crystal	space group	functional	calculated least direct gap [eV]
BaGa$_{2}$Mg$_{2}$N$_{4}$	P4/m	HSE06	2.86